With r²SCAN+D3(BJ)-ATM, we obtain for ZnS (P42/mnm) a formation energy from the elements of -0.98 eV/atom. Measurements on ZnS (phase not stated) find a formation enthalpy of -206 kJ/mol (298 K). With PBEsol, we obtain for ordered MgS0.25Se0.25Te0.5 (Cm) a formation energy from the elements of -1.03 eV/atom. Calculations on Li2PdSb (F-43m) with SevenNet-0 (machine-learned potential) yield a formation energy from the elements of -0.66 eV/atom. With HSE06, we obtain for W2O2Cl5F (C2/m) (remark: doubtful: it includes the strain energy of another functional's geometry) a formation energy from the elements of -1.35 eV/atom. With PET-MAD-S 1.6 (machine-learned potential), we obtain for InSe (F-43m) (remark: doubtful: it includes the strain energy of another functional's geometry) a formation energy from the elements of -0.31 eV/atom. Measurements on InSe (phase not stated) find a formation enthalpy of -118 kJ/mol (298.15 K). With PBEsol, we obtain for Ti2PtNiAl2 (P-6m2) a formation energy from the elements of -0.71 eV/atom. With PBEsol, we obtain for ordered NaCl0.5I0.5 (I-42d) a formation energy from the elements of -1.54 eV/atom. Calculations on Fe2GaGe (Fm-3m) with PBEsol yield a formation energy from the elements of -0.14 eV/atom. With r²SCAN+rVV10, we obtain for Sr2LaFeRu2O9 (P-3m1) (remark: doubtful: it includes the strain energy of another functional's geometry) a formation energy from the elements of -2.35 eV/atom. With PBEsol, we obtain for Ir2PdLi3 (Cmmm) a formation energy from the elements of 0.05 eV/atom. With PBEsol, we obtain for ordered NbAs0.75P0.25 (C2) a formation energy from the elements of -0.83 eV/atom. Calculations on Ta6VCr2Co3 (Immm) with PBEsol yield a formation energy from the elements of -0.09 eV/atom. Calculations on ordered Cd0.375Zn0.625S0.625Se0.375 (P3m1) with r2SCAN yield a formation energy from the elements of -0.86 eV/atom. With r²SCAN+rVV10, we obtain for MnNi5 (Cmmm) a formation energy from the elements of -0.14 eV/atom. Calculations on Hf2Nb2CN (Cmmm) with PBEsol yield a formation energy from the elements of -0.87 eV/atom. With PBEsol, we obtain for Sc3InAl2N6 (Pmmm) a formation energy from the elements of -1.35 eV/atom. Calculations on NbCo2Cu (P4/mmm) with HSE06 (remark: doubtful: a missing or small moment may come from starting with too little spin, or none) yield a formation energy from the elements of 0.29 eV/atom. Calculations on L12 tantalum trialuminide with LAK yield a formation energy from the elements of -0.19 eV/atom. In experiments on TaAl3 (I4/mmm), the formation enthalpy is -95.3 kJ/mol, or -0.247 eV/atom (298 K, Knudsen effusion mass spectrometry). Calculations on KCdAs (P4/nmm) with LAK yield a formation energy from the elements of -0.54 eV/atom. Calculations on Rb2AuBi (Cmcm) with SG4 yield a formation energy from the elements of -0.32 eV/atom. Calculations on K2CdSnS3Se (Cm) with vdW-DF3-opt1 yield a formation energy from the elements of -0.89 eV/atom. Calculations on ordered KNaS0.5Se0.5 (P4mm) with MS2 yield a formation energy from the elements of -1.18 eV/atom. With LDA, we obtain for SrO2 (Immm) a formation energy from the elements of -2.30 eV/atom. Experimentally, SrO2 (I4/mmm) has a formation enthalpy of -156.4 kcal/mol, or -2.261 eV/atom (single crystal, 298 K). Calculations on HgSb2Se2Cl2 (C2/m) with PET-OMAD-S+D3(BJ) (machine-learned potential) yield a formation energy from the elements of -0.44 eV/atom. With PBEsol, we obtain for strontium zinc oxide (Cmcm) a formation energy from the elements of -2.16 eV/atom. With r2SCAN, we obtain for ordered Cs0.5Rb0.5H2P (Pm) a formation energy from the elements of -0.36 eV/atom. With HSE06, we obtain for SrP (P-6m2) (remark: doubtful: it includes the strain energy of another functional's geometry) a formation energy from the elements of -1.10 eV/atom. Calculations on SrSnPbTe3 (Imm2) with LDA (remark: doubtful: it includes the strain energy of another functional's geometry) yield a formation energy from the elements of -0.77 eV/atom. Calculations on AgHg2BS4 (I-4) with PBEsol yield a formation energy from the elements of -0.24 eV/atom. With PBEsol, we obtain for SrCaTiPtO6 (I-4) a formation energy from the elements of -2.42 eV/atom. Calculations on Cu2HgSiS2Se2 (Fmm2) with HSE06 yield a formation energy from the elements of -0.47 eV/atom. Calculations on Sn2CAs4 (Aea2) with r2SCAN yield a formation energy from the elements of 0.42 eV/atom.